Computed values

We ran r2SCAN meta-GGA on B20 RhGe (P2_13) and found that its Rh–Ge nearest-neighbor distance is 2.41 Å.
We ran r2SCAN meta-GGA on Pt3Co2Fe3 (Immm) (remark: metallic, and in good metals electrons carry most of the heat) and found that its B/G is 3.15, its longitudinal speed of sound is 4.67 km s⁻¹, its transverse sound velocity is 2.21 km s⁻¹, its average sound speed v_avg is 2.48 km s⁻¹, its θ_Debye is 313 K and its lower limit of lattice thermal conductivity is 0.91 W/m·K.
We ran r2SCAN meta-GGA on Gd4CaO7 (P-1) and found that its elastic tensor component C11 is 213 GPa, its elastic tensor component C12 is 118 GPa, its elastic tensor component C13 is 82.5 GPa, its elastic tensor component C22 is 204 GPa, its elastic tensor component C23 is 76.9 GPa and its elastic tensor component C33 is 229 GPa.
We ran HSE06 hybrid DFT on NbTaO4 (C2/m) and found that its computed lowest direct bandgap is 1.15 eV, its computed band gap with SOC is 0.84 eV and its computed SOC-corrected minimum direct gap is 1.15 eV.